Simulation summary

Th₂Se₅ (Pbcn, orthorhombic); r2SCAN shifted to the HSE06 gap; refractive index n (λ = 589 nm) 2.23
Ca₄SnTe₅ (I4/mmm, tetragonal); r2SCAN+rVV10 shifted to the HSE06 gap; refractive index n (λ = 589 nm) 2.27
PuCl2F (R3m); r2SCAN+rVV10 shifted to the HSE06 gap; real part of the refractive index at 589 nm with the electric field perpendicular to c 1.82; refractive index for 589 nm light polarised parallel to the c-axis 1.77
V3O7 (P21); r2SCAN+U shifted to the HSE06 gap; refractive index at 589 nm nearly parallel to a* 3.09; refractive index n for 589 nm light polarised at 3° to the c axis 3.37
Cs₂PdI₂Br₄ (I4/mmm, tetragonal); r2SCAN+rVV10 shifted to the HSE06 gap; refractive index n (λ = 589 nm) 2.30
Li₂Cu₂PaTe₄ (C2/m, monoclinic); r2SCAN+rVV10 shifted to the HSE06 gap; refractive index n_b at 589 nm 3.33; RI at 589 nm (close to the ab-plane normal) 3.34; n(589 nm) at 3° from the a axis 4.09
AuS₂Br₂ (P1̄, triclinic); r2SCAN+rVV10 shifted to the HSE06 gap; refractive index n (λ = 589 nm) 2.07
NaAuPaTe₃ (P2₁/m, monoclinic); r2SCAN+rVV10 shifted to the HSE06 gap; principal refractive index at 589 nm (35° from b) 3.51; refractive index n for 589 nm light polarised at 44° to the c axis 3.54; n(589 nm) at 44° from the a axis 3.69
Li4V2OF7 (Cm); r2SCAN+U shifted to the HSE06 gap; refractive index n (λ = 589 nm) 1.15
C₁₈H₁₂F₄ (P1̄, triclinic); r2SCAN+rVV10 shifted to the HSE06 gap; refractive index n (λ = 589 nm) 2.74
K₂AuTlO (P2₁/m, monoclinic); r2SCAN+rVV10 shifted to the HSE06 gap; refractive index n (λ = 589 nm) 2.33
CuPSe₃ (C2/m, monoclinic); r2SCAN+rVV10 shifted to the HSE06 gap; refractive index n (λ = 589 nm) 1.94
Cs₄RuO₅ (C2, monoclinic); r2SCAN shifted to the HSE06 gap; principal refractive index at 589 nm (3° from b) 1.95